{"compound": "InAl₂Sb₃", "space_group": "Imm2, #44", "method": "DFT (LDA)", "frequency of the lowest Γ-point optical mode (negative values denote imaginary frequencies) [1/cm]": 49.99}
{"compound": "ordered GaAs₀.₄Sb₀.₆", "space_group": "I4̄m2, #119", "method": "DFT (LDA)", "remark": "doubtful: it includes the strain energy of another functional's geometry", "heat of formation [eV per atom]": -0.18}